First-principles data

DFT-PBEsol gives Al2 S2 Se3 (Cm) a directionally averaged hole effective mass (harmonic mean) of 2.735 m_0, a Voigt–Reuss–Hill shear modulus of 24.80 GPa, a polycrystalline Young's modulus (Hill) of 56.98 GPa, an isotropic Poisson ratio (VRH) of 0.149 and a speed of sound (longitudinal, polycrystalline) of 3.988 km s⁻¹.